DFT results

compound, symmetry, case, theory, remark, lowest zone-center optical phonon frequency (negative if imaginary) [1/cm]
tetragonal ZrZn2Ga, I4/mmm, -, DFT-PBEsol, -, 53.53
Ca2HfZrAs4, P2/m, on the lattice of Ca2HfZrP4, PET-OMat-S (machine-learned potential), -, 83.76
L12 FePt3, Pm-3m, uniaxial [110] strain of +1.5%, MEAM (force field), not the ground state, 117.3
AsSeCl, P3m1, at 3 GPa, rVV10, -, 115.1